When the point defect Pt$_{Si}$ in β-trisilicon tetranitride (P6$_{3}$/m, #176) (charge +1, spin 1/2, about Cs symmetry, nucleus: Si with 4 N at 1.71 to 1.74 Å, 3.15 Å from the atom with the most spin) is calculated with HSE06, the site spin magnetisation (Voronoi-cell integration) is 0.004 electrons, the atomic s spin population ρ$_{s}$ (PAW sphere) is 0.001 electrons, the p contribution to the site's PAW-sphere spin magnetisation is 0.003 electrons and the d-orbital spin population in the atom's PAW sphere is 0.002 electrons.
We ran DD-PBE0 on HSE06 geometries on Sc on Si's site in alpha-quartz SiO2 (P3221) (charge 0, spin 1/2, about C1 symmetry, nucleus: Si with 4 O at 1.60 to 1.63 Å, 4.17 Å from the atom with the most spin) (remark: HSE06, which gave the structure, may spread the hole too far) and found that its site spin magnetisation (Voronoi-cell integration) is 0.000 electrons.
We ran HSE06 on Fe$_{i}$-H$_{i}$ in diamond cubic elemental silicon (Fd$\bar{3}$m, #227) (charge +1, spin 1, about Cs symmetry, nucleus: Si with 4 Si at 2.34 to 2.36 Å and 1 H at 2.41 Å, 4.63 Å from the atom with the most spin) and found that its site spin magnetisation (Voronoi-cell integration) is -0.013 electrons, its atomic s spin population ρ$_{s}$ (PAW sphere) is -0.003 electrons, its p contribution to the site's PAW-sphere spin magnetisation is -0.004 electrons and its d-orbital spin population in the atom's PAW sphere is -0.001 electrons.
We ran r2SCAN on HSE06 geometries on interstitial H in monoclinic HfO2 (P21/c) (charge 0, spin 1/2, about C1 symmetry, nucleus: O with 4 Hf at 2.14 to 2.26 Å, 2.47 Å from the atom with the most spin) (remark: this charge is never the stable one) and found that its site spin magnetisation (Voronoi-cell integration) is 0.024 electrons.
When B on C's site next to interstitial F in 4H-SiC (P63mc) (4H polytype, charge +1, spin 1/2, on the quasi-cubic site of C, about Cs symmetry, nucleus: Si with 1 F at 1.68 Å and 3 C at 1.82 to 1.84 Å, 2.96 Å from the atom with the most spin) is calculated with r2SCAN on HSE06 geometries, the site spin magnetisation (Voronoi-cell integration) is 0.004 electrons.